{"formula": "diamond (C)", "case": "Be_C–H_i center, charge 0, Cs symmetry, atom: the defect's H, with 1 C and 1 Be as neighbours", "xc": "r2SCAN", "remark": "may depend on the cell's size and k-points", "bond angle C-H-Be [degrees]": 107}